{"compound": "BaSrRu2O6", "space_group": "#51", "system": "Pmma order with 33% unlike pairs", "method": "DFT (PBE)", "remark": "doubtful: it includes the strain energy of another functional's geometry", "ΔE relative to the Imm2 configuration [meV per atom]": -3.513}
{"compound": "Sc3InAlN5", "space_group": "C2/m", "method": "DFT (PBE)", "ΔE relative to the Imm2 configuration [meV per atom]": -15.68}
{"compound": "HfTaMoC3", "space_group": "#15", "method": "DFT-LDA", "remark": "doubtful: it includes the strain energy of another functional's geometry", "ΔE relative to the Imm2 configuration [meV per atom]": 0.555}
{"compound": "HfZr2CN2", "space_group": "#5", "system": "C2 order with 56% unlike pairs", "method": "DFT-LDA", "remark": "doubtful: it includes the strain energy of another functional's geometry", "ΔE relative to the Imm2 configuration [meV per atom]": -1.289}
{"compound": "Ga2AlN3", "space_group": "#9", "method": "DFT (PBEsol)", "remark": "doubtful: it includes the strain energy of another functional's geometry", "ΔE relative to the Imm2 configuration [meV per atom]": -0.433}
{"compound": "In3AsSb2", "space_group": "#8", "system": "P1 order with 50% unlike pairs", "method": "SevenNet-l3i5 (machine-learned potential)", "ΔE relative to the Imm2 configuration [meV per atom]": 4.880}
{"compound": "Cu2GeSe3", "space_group": "Cm", "method": "PW91", "remark": "doubtful: it includes the strain energy of another functional's geometry", "ΔE relative to the Imm2 configuration [meV per atom]": 49.49}
{"compound": "Cu3BrI2", "space_group": "#8", "system": "Cm order", "method": "PBE+D3(BJ)", "remark": "doubtful: it includes the strain energy of another functional's geometry", "ΔE relative to the Imm2 configuration [meV per atom]": 3.193}
{"compound": "GaScAl2O6", "space_group": "#51", "system": "Pmma order with 33% unlike pairs", "method": "DFT (r2SCAN)", "ΔE relative to the Imm2 configuration [meV per atom]": -2.146}
{"compound": "Ga3PAs2", "space_group": "#8", "method": "GFN1-xTB (tight binding)", "ΔE relative to the Imm2 configuration [meV per atom]": 0.865}
{"compound": "ZrTaNbN3", "space_group": "#12", "method": "PET-MAD-S 1.6 (machine-learned potential)", "remark": "doubtful: the cells may differ in a second way, such as a distortion that only some of them made, so their differences needn't come from the stated change", "ΔE relative to the Imm2 configuration [meV per atom]": -4.139}
{"compound": "MgZn2S3", "space_group": "#9", "method": "MACE-MPA-0 (machine-learned potential)", "ΔE relative to the Imm2 configuration [meV per atom]": -0.129}
{"compound": "Ga2AlSb3", "space_group": "#8", "method": "rSCAN", "remark": "doubtful: it includes the strain energy of another functional's geometry", "ΔE relative to the Imm2 configuration [meV per atom]": -0.192}
{"compound": "Cd3SSe2", "space_group": "#8", "method": "DFT (PBE)", "ΔE relative to the Imm2 configuration [meV per atom]": 1.658}
{"compound": "AlZrTaC3", "space_group": "#12", "method": "DFT-LDA", "remark": "doubtful: it includes the strain energy of another functional's geometry", "ΔE relative to the Imm2 configuration [meV per atom]": 12.47}
{"compound": "GeSc2Se2Te2", "space_group": "#5", "system": "C2 order", "method": "AM05", "remark": "doubtful: it includes the strain energy of another functional's geometry", "ΔE relative to the Imm2 configuration [meV per atom]": -0.800}
{"compound": "TiWAl2Co2", "space_group": "C2221", "method": "AM05", "remark": "doubtful: it includes the strain energy of another functional's geometry", "ΔE relative to the Imm2 configuration [meV per atom]": -25.32}
{"compound": "MgZnHgTe3", "space_group": "#20", "method": "r²SCAN+D3(BJ)-ATM", "remark": "doubtful: it includes the strain energy of another functional's geometry", "ΔE relative to the Imm2 configuration [meV per atom]": -0.393}
{"compound": "Al3PAs2", "space_group": "#8", "method": "DFT (r2SCAN)", "remark": "doubtful: it includes the strain energy of another functional's geometry", "ΔE relative to the Imm2 configuration [meV per atom]": 1.674}
{"compound": "MgZn2O3", "space_group": "#9", "method": "DFT (PBE)", "ΔE relative to the Imm2 configuration [meV per atom]": 0.026}
{"compound": "LuYAl2O6", "space_group": "#51", "system": "Pmma order with 67% unlike pairs", "method": "DFT (PBE)", "ΔE relative to the Imm2 configuration [meV per atom]": 1.976, "harmonic mean of the directional hole effective masses [m₀]": 1.060}
{"compound": "Ga3P2As", "space_group": "#9", "method": "DFT (r2SCAN)", "remark": "doubtful: it includes the strain energy of another functional's geometry", "ΔE relative to the Imm2 configuration [meV per atom]": -0.385}
{"compound": "TaNbSb2", "space_group": "P1", "system": "Cm order", "method": "PET-OMAD-S (machine-learned potential)", "ΔE relative to the Imm2 configuration [meV per atom]": 0.628}